First-principles data

| compound | symmetry | case | functional | result |
|---|---|---|---|---|
| PtNi₃SiGe₃ | Pm | -3.6% biaxial strain in the (001) plane, other dimensions held | PBE | electronic density of states near the Fermi level (within about 0.2 eV) 0.328 states/eV per atom |
| Co₂Cu₃ | R-3m | -3% biaxial strain in the (0001) plane | LDA | electronic density of states near the Fermi level (within about 0.2 eV) 0.954 states/eV per atom; spin polarization ratio near the Fermi energy -50.49 %; maximum spin magnetic moment on a single atom 1.289 Bohr magnetons |